DFT results

crystal, symmetry, system, theory, remark, result
Si2CN4, Aea2, interstitial P, r2SCAN with HSE06 band edges, a lower state may be missing, "E_ZPL (electron capture, initial charge 0) 2.98 eV; reorganization energy for electron capture by the q = 0 defect 1.89 eV; ⟨ħω⟩ (e⁻ capture, initial q = 0) 61 meV; classical barrier for nonradiative electron capture in the 0 charge state 0.16 eV; luminescence band width at 300 K for capture of an electron by the defect with charge 0 0.88 eV"
cubic GaP, -, point defect Ca_Ga, DD-RSH-CAM, a charge may not be stable; this method missed its lab check on levels, "E_ZPL (electron capture, initial charge 0) 1.82 eV; reorganization energy for electron capture by the q = 0 defect 0.32 eV; ⟨ħω⟩ (e⁻ capture, initial q = 0) 25 meV; lower-bound estimate of the Huang–Rhys parameter S for electron trapping in charge state 0 12.5; classical barrier for nonradiative electron capture in the 0 charge state 1.80 eV; PL band maximum ħω_max for radiative capture of a CBM electron in charge state 0 1.51 eV"